DFT results

r2SCAN+rVV10 gives USnTe4 (Cmc2_1) a volume of 34 Å3/atom.
r2SCAN+rVV10 gives 4H-SnS2 (P63mc) a volume of 23 Å3/atom.